Calculated properties

r2SCAN+rVV10 predicts that 1T-vanadous chloride (space group P-3m1) has a ρ of 3.20 g/cm^3, an energy relative to competing phases of -191 meV atom⁻¹ and a cohesive energy E_c of 4.29 eV per atom. In the lab, it shows a density of 3.09 g/cm³ (hexagonal) and a cohesive energy of 3.98 eV per atom (heats of formation).
r²SCAN gives Mn8Si2B3 (space group Pmmn) a ρ of 6.23 g/cm^3, an energy relative to competing phases of 65 meV atom⁻¹, a cohesive energy E_c of 4.45 eV per atom and a total density of states (TDOS) at E_F of 0.37 per eV per atom.
r²SCAN predicts that Sc4CO (space group Imma) has a ρ of 3.52 g/cm^3, an energy relative to competing phases of 48 meV atom⁻¹, a cohesive energy E_c of 5.81 eV per atom and a total density of states (TDOS) at E_F of 0.68 per eV per atom.
r2SCAN+U predicts that Sr2Cu(AsO4)2 (space group C2/m) has a ρ of 4.29 g/cm^3 and an energy relative to competing phases of 3 meV atom⁻¹.
r2SCAN+U gives GeVO4 (space group Cmmm) a ρ of 5.43 g/cm^3 and an energy relative to competing phases of 6 meV atom⁻¹.
r²SCAN predicts that the La-Y-Mg compound LaY2Mg2 (space group Cmcm) has a ρ of 4.01 g/cm^3, an energy relative to competing phases of 27 meV atom⁻¹, a cohesive energy E_c of 3.20 eV per atom and a total density of states (TDOS) at E_F of 1.07 per eV per atom.
r²SCAN gives HfGeH (space group C2/m) a ρ of 10.17 g/cm^3, an energy relative to competing phases of -26 meV atom⁻¹ and a total density of states (TDOS) at E_F of 0.12 per eV per atom.
r²SCAN predicts that the La-Pt-Ga compound La2PtGa (space group Amm2) has a ρ of 8.50 g/cm^3, an energy relative to competing phases of 60 meV atom⁻¹, a cohesive energy E_c of 5.02 eV per atom and a total density of states (TDOS) at E_F of 1.05 per eV per atom.
r²SCAN predicts that the Ca-Pd-Au compound Ca4PdAu (space group Pmn2_1) has a ρ of 4.61 g/cm^3, an energy relative to competing phases of 20 meV atom⁻¹, a cohesive energy E_c of 3.22 eV per atom and a total density of states (TDOS) at E_F of 0.66 per eV per atom.
r²SCAN gives LiSc3S4 (lithium scandium sulfide) (space group Cmmm) a ρ of 3.19 g/cm^3, an energy relative to competing phases of -2 meV atom⁻¹, a cohesive energy E_c of 5.28 eV per atom and a total density of states (TDOS) at E_F of 0.36 per eV per atom.
r²SCAN predicts that B1 yttrium(III) phosphide has a ρ of 4.34 g/cm^3, an energy relative to competing phases of -270 meV atom⁻¹, a cohesive energy E_c of 5.62 eV per atom and a total density of states (TDOS) at E_F of 0.07 per eV per atom. When it is measured, the density is 4.32 g/cm³ (X-ray) and the cohesive energy is 1051 kJ/mol, or 5.446 eV per atom (heats of formation).
r²SCAN predicts that the Nb-Sn compound Nb2Sn (space group I4/mmm) has a ρ of 8.81 g/cm^3, an energy relative to competing phases of 16 meV atom⁻¹, a cohesive energy E_c of 5.57 eV per atom and a total density of states (TDOS) at E_F of 0.42 per eV per atom.
r²SCAN gives Sr4IrO6 (strontium iridium oxide) (space group R-3c) a ρ of 6.51 g/cm^3, an energy relative to competing phases of -22 meV atom⁻¹ and a cohesive energy E_c of 5.35 eV per atom.
r2SCAN+rVV10 gives the Sm-Sn-Bi compound SmSnBi (space group Cmcm) a ρ of 9.24 g/cm^3, an energy relative to competing phases of 18 meV atom⁻¹ and a total density of states (TDOS) at E_F of 0.33 per eV per atom.
r2SCAN+rVV10 predicts that Mg(OH)F (magnesium hydroxide fluoride) (space group Pnma) has a ρ of 2.85 g/cm^3, an energy relative to competing phases of -5 meV atom⁻¹ and a cohesive energy E_c of 4.63 eV per atom. As measured, Mg(OH)F (phase not stated) has a density of 2.743 g/cm³ (X-ray density, X-ray cell volume).
r²SCAN gives ZrNbC2 (zirconium niobium carbide) (space group R-3m) a ρ of 7.15 g/cm^3, an energy relative to competing phases of -4 meV atom⁻¹, a cohesive energy E_c of 7.67 eV per atom and a total density of states (TDOS) at E_F of 0.31 per eV per atom.
r²SCAN predicts that InZr2Se4 (indium zirconium selenide) (space group P2/m) has a ρ of 5.09 g/cm^3, an energy relative to competing phases of 27 meV atom⁻¹, a cohesive energy E_c of 4.74 eV per atom and a total density of states (TDOS) at E_F of 0.37 per eV per atom.
r2SCAN+rVV10 predicts that L21 ScNi2Al has a ρ of 5.85 g/cm^3, an energy relative to competing phases of -5 meV atom⁻¹, a cohesive energy E_c of 5.06 eV per atom and a total density of states (TDOS) at E_F of 0.54 per eV per atom.
r²SCAN gives NaSrGaF6 (space group P212121) a ρ of 3.86 g/cm^3, an energy relative to competing phases of -3 meV atom⁻¹ and a cohesive energy E_c of 4.64 eV per atom.
r²SCAN predicts that ordered In0.75Ga1.25O3 (space group Ia-3d) has a ρ of 6.62 g/cm^3, an energy relative to competing phases of 44 meV atom⁻¹ and a cohesive energy E_c of 4.73 eV per atom.
GGA-PBEsol gives Ba3V4O13 (barium vanadium oxide) (space group C2/c) a ρ of 4.12 g/cm^3 and an energy relative to competing phases of 0 meV atom⁻¹.
r²SCAN predicts that the Zr-Mn-Os compound Zr3MnOs2 (space group P-3m1) has a ρ of 10.96 g/cm^3, an energy relative to competing phases of 48 meV atom⁻¹, a cohesive energy E_c of 6.50 eV per atom and a total density of states (TDOS) at E_F of 0.58 per eV per atom.
r²SCAN predicts that TbFe3B2 (space group P6/mmm) has a ρ of 8.18 g/cm^3, an energy relative to competing phases of 86 meV atom⁻¹ and a total density of states (TDOS) at E_F of 0.45 per eV per atom.
r2SCAN+rVV10 predicts that Ca3SbN (space group P6_3/mmc) has a ρ of 3.68 g/cm^3, an energy relative to competing phases of 24 meV atom⁻¹ and a cohesive energy E_c of 4.16 eV per atom.
r²SCAN gives Ca2Cu6P5 (calcium copper phosphide) (space group I4/mmm) a ρ of 5.27 g/cm^3, an energy relative to competing phases of 1 meV atom⁻¹, a cohesive energy E_c of 3.98 eV per atom and a total density of states (TDOS) at E_F of 0.17 per eV per atom.
r2SCAN+rVV10 predicts that InTe5 (space group Cm) has a ρ of 6.66 g/cm^3, an energy relative to competing phases of 97 meV atom⁻¹, a cohesive energy E_c of 2.61 eV per atom and a total density of states (TDOS) at E_F of 0.62 per eV per atom.
r2SCAN+rVV10 gives Nd2(CN2)3 (neodymium(III) carbodiimide) (space group C2/m) a ρ of 4.41 g/cm^3 and an energy relative to competing phases of -300 meV atom⁻¹.
r²SCAN predicts that Y4Ga2O (space group I4/mmm) has a ρ of 5.25 g/cm^3, an energy relative to competing phases of 69 meV atom⁻¹, a cohesive energy E_c of 4.89 eV per atom and a total density of states (TDOS) at E_F of 0.25 per eV per atom.
r²SCAN predicts that γ-magnesium dihydride has a ρ of 1.47 g/cm^3, an energy relative to competing phases of -263 meV atom⁻¹ and a cohesive energy E_c of 2.39 eV per atom. Experiment gives MgH2 (P42/mnm) a density of 1.45 g/cm³ and a cohesive energy of 2.274 eV per atom (298.15 K, atomisation enthalpy at 298 K).
r2SCAN+U predicts that CaLa4Mo2O12 (space group P-1) has a ρ of 5.84 g/cm^3.
r²SCAN predicts that Sr2SiO4 (space group Imma) has a ρ of 4.41 g/cm^3, an energy relative to competing phases of 231 meV atom⁻¹ and a cohesive energy E_c of 5.87 eV per atom. As measured, Sr2SiO4 (phase not stated) has a density of 4.5 g/cm³.
LDA gives Cr2B3 (chromium boride) (space group Cmcm) a ρ of 6.07 g/cm^3, an energy relative to competing phases of 30 meV atom⁻¹ and a total density of states (TDOS) at E_F of 0.63 per eV per atom. When it is measured, the density is 5.6 g/cm³ (orthorhombic).